Computed values

Task: estimate the GGA-PBE result for sulfur (S) (space group P3₁21, No. 152).
Answer: G_VRH 3.70 GPa, Young's modulus E in the Hill approximation 9.26 GPa, C11 1.70 GPa, C12 0.60 GPa and C13 1.02 GPa
As measured, S (Fddd) has a Young's modulus of 19.5 GPa. As measured, S (orthorhombic, Fddd) has a shear modulus of 5.3 GPa (single crystal, 298 K, isotropic average).

Q: What does MACE-MPA-0 (machine-learned potential) give for RhCoAl2 (space group P4/mmm)?
A: The G_VRH is 107.3 GPa, the Young's modulus E in the Hill approximation is 272.5 GPa, the C11 is 353.7 GPa, the C12 is 97.01 GPa, the C13 is 140.7 GPa and the C33 is 311.9 GPa.